First-principles data

Q: What does DFT (r2SCAN) give for MoNi9Ga2 in P4/mmm?
A: The interband part of Im ε(ω) at a photon energy of 0.5 eV is 68, the interband part of Im ε(ω) at a photon energy of 0.75 eV is 67, the interband part of Im ε(ω) at a photon energy of 1 eV is 70, the interband part of Im ε(ω) at a photon energy of 1.25 eV is 68, the interband part of Im ε(ω) at a photon energy of 1.5 eV is 52 and the interband part of Im ε(ω) at a photon energy of 2 eV is 32.

Task: estimate the DFT (r2SCAN) result for Ba2Au2Zn15 in R-3m.
Answer: interband part of Im ε(ω) at a photon energy of 3 eV 11 and interband part of Im ε(ω) at a photon energy of 5 eV 4.2

Task: estimate the DFT (r2SCAN) result for La2PtSn in Amm2.
Answer: interband part of Im ε(ω) at a photon energy of 0.5 eV 32, interband part of Im ε(ω) at a photon energy of 0.75 eV 29, interband part of Im ε(ω) at a photon energy of 1 eV 26, interband part of Im ε(ω) at a photon energy of 1.25 eV 25, interband part of Im ε(ω) at a photon energy of 1.5 eV 26 and interband part of Im ε(ω) at a photon energy of 2 eV 17

Task: estimate the DFT (r2SCAN) result for Ca2LaIn9 in P4/mmm.
Answer: interband part of Im ε(ω) at a photon energy of 3 eV 5.6 and interband part of Im ε(ω) at a photon energy of 5 eV 5.4

Task: estimate the DFT (r2SCAN) result for Ag4InGa3 in Imm2.
Answer: interband part of Im ε(ω) at a photon energy of 3 eV 8.2 and interband part of Im ε(ω) at a photon energy of 5 eV 2.9

Task: estimate the DFT (r2SCAN) result for Sc6Te3SeS2 in C2/m.
Answer: interband part of Im ε(ω) at a photon energy of 0.5 eV 37, interband part of Im ε(ω) at a photon energy of 0.75 eV 27, interband part of Im ε(ω) at a photon energy of 1 eV 16, interband part of Im ε(ω) at a photon energy of 1.25 eV 11, interband part of Im ε(ω) at a photon energy of 1.5 eV 12 and interband part of Im ε(ω) at a photon energy of 2 eV 12

Task: estimate the DFT (r2SCAN) result for Co2Ni2Rh in C2/m.
Answer: interband part of Im ε(ω) at a photon energy of 0.5 eV 115, interband part of Im ε(ω) at a photon energy of 0.75 eV 68, interband part of Im ε(ω) at a photon energy of 1 eV 52, interband part of Im ε(ω) at a photon energy of 1.25 eV 40, interband part of Im ε(ω) at a photon energy of 1.5 eV 33 and interband part of Im ε(ω) at a photon energy of 2 eV 26

Task: estimate the DFT (r2SCAN) result for La2Cu3Ga4Al in P-4m2.
Answer: interband part of Im ε(ω) at a photon energy of 3 eV 12 and interband part of Im ε(ω) at a photon energy of 5 eV 8.9